Calculated properties

Formula	Theory	Remark	Result
Hf-Si-O-N glass (cation ratio Hf:Si = 85:15, N/(N+O) = 0.22)	r²SCAN+rVV10	a learned potential made the glass	mean Born charge (Hf) 4.88 e; mean Born charge (N) -2.95 e; mean Born charge (O) -2.48 e; mean Born charge (Si) 3.51 e
AlTaTiOx glass (Al:Ta:Ti = 39:31:30)	r²SCAN+rVV10	a learned potential made the glass	mean Born charge (Al) 3.18 e; mean Born charge (O) -2.26 e; mean Born charge (Ta) 5.79 e; mean Born charge (Ti) 4.63 e
amorphous Si57B23La20 oxide	r²SCAN+rVV10	a learned potential made the glass	mean Born charge (B) 2.23 e; mean Born charge (La) 3.87 e; mean Born charge (O) -1.77 e; mean Born charge (Si) 3.27 e
amorphous Al54Ba25Si16Sr5 oxide	r²SCAN+rVV10	a learned potential made the glass	mean Born charge (Al) 2.57 e; mean Born charge (Ba) 2.61 e; mean Born charge (O) -1.84 e; mean Born charge (Si) 3.05 e; mean Born charge (Sr) 2.43 e
HfMgAlOx glass (Hf:Mg:Al = 74:19:7)	r²SCAN+rVV10	a learned potential made the glass	mean Born charge (Al) 3.05 e; mean Born charge (Hf) 4.89 e; mean Born charge (Mg) 2.17 e; mean Born charge (O) -2.39 e
amorphous Ge39Se54Te7	r²SCAN+rVV10	a learned potential made the glass	mean Born charge (Ge) 2.22 e; mean Born charge (Se) -1.48 e; mean Born charge (Te) -1.08 e
Si:H glass (46 at.% H, 1.951 g/cc)	r²SCAN+rVV10	a learned potential made the glass	mean Born charge (H) -0.56 e; mean Born charge (Si) 0.48 e
amorphous In79W13Si8 oxide	r²SCAN+rVV10	a learned potential made the glass	mean Born charge (In) 3.33 e; mean Born charge (O) -2.08 e; mean Born charge (Si) 3.26 e; mean Born charge (W) 5.48 e
SnInGaZnOx glass (Sn:In:Ga:Zn = 39:24:21:16)	r²SCAN+rVV10	a learned potential made the glass	mean Born charge (Ga) 3.00 e; mean Born charge (In) 3.33 e; mean Born charge (O) -2.07 e; mean Born charge (Sn) 3.98 e; mean Born charge (Zn) 2.19 e
TaSiOx glass (Ta:Si = 60:40)	r²SCAN+rVV10	a learned potential made the glass	mean Born charge (O) -2.16 e; mean Born charge (Si) 3.84 e; mean Born charge (Ta) 5.77 e
InHfZrOx glass (In:Hf:Zr = 65:24:11)	r²SCAN+rVV10	a learned potential made the glass	mean Born charge (Hf) 4.88 e; mean Born charge (In) 3.33 e; mean Born charge (O) -2.32 e; mean Born charge (Zr) 5.02 e
AlTiLaOx glass (Al:Ti:La = 65:19:16)	r²SCAN+rVV10	a learned potential made the glass	mean Born charge (Al) 2.86 e; mean Born charge (La) 4.08 e; mean Born charge (O) -2.06 e; mean Born charge (Ti) 4.05 e
Ge–Te–Se–S glass (20 at.% Ge, 30 at.% Te, 25 at.% Se and 25 at.% S)	r²SCAN+rVV10	a learned potential made the glass	mean Born charge (Ge) 2.65 e; mean Born charge (S) -1.49 e; mean Born charge (Se) -1.07 e; mean Born charge (Te) 0.37 e
P–Se glass (9 at.% P and 91 at.% Se)	r²SCAN+rVV10	a learned potential made the glass	mean Born charge (P) 1.65 e; mean Born charge (Se) -0.17 e
Hf-Al-O-N glass (cation ratio Hf:Al = 71:29, N/(N+O) = 0.1)	r²SCAN+rVV10	a learned potential made the glass	mean Born charge (Al) 3.01 e; mean Born charge (Hf) 4.87 e; mean Born charge (N) -2.97 e; mean Born charge (O) -2.39 e
Si-B-O-N glass (cation ratio Si:B = 76:24, N/(N+O) = 0.3)	r²SCAN+rVV10	a learned potential made the glass	mean Born charge (B) 2.03 e; mean Born charge (N) -1.99 e; mean Born charge (O) -1.72 e; mean Born charge (Si) 3.23 e
amorphous As33Ga12Se55	r²SCAN+rVV10	a learned potential made the glass	mean Born charge (As) 1.43 e; mean Born charge (Ga) 2.50 e; mean Born charge (Se) -1.40 e
amorphous B60Li25Si15 oxide	r²SCAN+rVV10	a learned potential made the glass	mean Born charge (B) 2.21 e; mean Born charge (Li) 1.07 e; mean Born charge (O) -1.57 e; mean Born charge (Si) 3.21 e
titanium lanthanum oxide glass (La/(Ti+La) = 0.14)	r²SCAN+rVV10	a learned potential made the glass	mean Born charge (La) 4.56 e; mean Born charge (O) -2.64 e; mean Born charge (Ti) 5.20 e
amorphous Ta52Ti21Nb7Te20 oxide	r²SCAN+rVV10	a learned potential made the glass	mean Born charge (Nb) 6.01 e; mean Born charge (O) -2.53 e; mean Born charge (Ta) 6.49 e; mean Born charge (Te) 4.48 e; mean Born charge (Ti) 5.06 e
Ga–Si–Te glass (30 at.% Ga, 11 at.% Si and 59 at.% Te)	r²SCAN+rVV10	a learned potential made the glass	mean Born charge (Ga) 2.30 e; mean Born charge (Si) 1.46 e; mean Born charge (Te) -1.44 e
Si-Zr-O-N glass (cation ratio Si:Zr = 89:11, N/(N+O) = 0.2)	r²SCAN+rVV10	a learned potential made the glass	mean Born charge (N) -2.14 e; mean Born charge (O) -1.81 e; mean Born charge (Si) 3.28 e; mean Born charge (Zr) 4.39 e
amorphous Hf62Nb23Sc10Zr5 oxide	r²SCAN+rVV10	a learned potential made the glass	mean Born charge (Hf) 5.10 e; mean Born charge (Nb) 5.82 e; mean Born charge (O) -2.50 e; mean Born charge (Sc) 3.98 e; mean Born charge (Zr) 5.23 e
Hf-O-N glass (N/(N+O) = 0.43)	r²SCAN+rVV10	a learned potential made the glass	mean Born charge (Hf) 4.90 e; mean Born charge (N) -3.33 e; mean Born charge (O) -2.72 e